Relaxed structures from a DFT study of the reaction Si2H6* + F* → SiH3SiH2* + HF* on Ru/Si-terminated CsCl-type RuSi(110) precovered with 12.3 F per nm²

They can include metastable forms and reference structures, such as a clean host or a free molecule. Learned potentials proposed many of the starting structures, and made any amorphous part.

A slab (F12Ru32Si32), relaxed in rev-vdW-DF2 with the first 32 atoms held:
76
Lattice="10.1525 0 0 -3.3842 9.5719 0 0 0 22.5" pbc="T T F"
Ru 0.846 1.196 6
Si 3.384 1.196 6
Ru 5.922 1.196 6
Si 8.46 1.196 6
Si 0 3.59 6
Ru 2.538 3.59 6
Si 5.076 3.59 6
Ru 7.614 3.59 6
Ru -0.846 5.982 6
Si 1.692 5.982 6
Ru 4.23 5.982 6
Si 6.768 5.982 6
Si -1.692 8.375 6
Ru 0.846 8.375 6
Si 3.384 8.375 6
Ru 5.922 8.375 6
Si 0 0 8.072
Ru 2.538 0 8.072
Si 5.076 0 8.072
Ru 7.614 0 8.072
Ru -0.846 2.393 8.072
Si 1.692 2.393 8.072
Ru 4.23 2.393 8.072
Si 6.768 2.393 8.072
Si -1.692 4.786 8.072
Ru 0.846 4.786 8.072
Si 3.384 4.786 8.072
Ru 5.922 4.786 8.072
Ru -2.538 7.179 8.072
Si 0 7.179 8.072
Ru 2.538 7.179 8.072
Si 5.076 7.179 8.072
Ru 5.885 1.123 10.013
Ru 0.811 1.189 9.994
Ru 2.54 3.56 9.969
Ru 7.599 3.552 10.024
Ru 5.915 8.369 10.018
Si 3.386 1.23 10.145
Si 5.094 3.565 10.112
Ru 4.23 5.94 10.088
Ru -0.866 5.964 10.081
Si 1.715 5.974 10.107
Ru 0.796 8.313 10.093
Si 8.479 1.219 10.206
Si 0.011 3.617 10.204
Si -1.731 8.425 10.156
Si 6.761 6.001 10.264
Si 3.453 8.381 10.258
Ru 4.283 2.466 12.048
Ru 1.153 4.721 12.021
Ru 2.496 0.143 12.053
Ru 7.539 0.16 12.137
Ru -0.718 2.432 12.102
Ru 6.081 4.713 12.132
Si -0.245 7.278 12.097
Ru 2.52 7.261 12.129
Ru 7.507 7.299 12.101
Si 3.54 5.036 12.43
Si -0.023 0.116 12.544
Si 5.033 0.142 12.467
Si 6.867 2.483 12.628
Si 1.822 2.474 12.663
F 0.437 6.936 13.585
F -1.121 4.297 13.951
F 4.077 4.758 13.983
Si 7.572 5.054 13.973
F 4.718 0.044 14.081
F 5.398 7.082 14.124
Si 3.87 7.622 14.051
F 0.061 0.11 14.179
F 6.92 2.276 14.255
F 1.938 2.475 14.29
F -2.11 6.616 14.261
F 4.153 9.216 14.391
F 6.921 4.718 15.381
F 3.156 7.116 15.38
